First-principles data

* NbRbF6 in Fm-3m: hybrid DFT (HSE06) calculated energy band gap 7.90 eV
* Bi2Pb2O4Te in I4/mmm: hybrid DFT (HSE06) calculated energy band gap 0.63 eV
* double perovskite PtNiLa2O6: r2SCAN+rVV10 calculated energy band gap 1.82 eV
* Mg3I2Cl4 in Cmce: hybrid DFT (HSE06) calculated energy band gap 5.66 eV
* BeZn3S4 in I-42m: hybrid DFT (HSE06) calculated energy band gap 4.06 eV
* monoclinic YO2H: PBE0 calculated energy band gap 6.53 eV
* Cu2SiTe3 in Imm2: DFT (r2SCAN) calculated energy band gap 0.00 eV
* CrAsO4 in I4_1md: r2SCAN+rVV10 calculated energy band gap 0.38 eV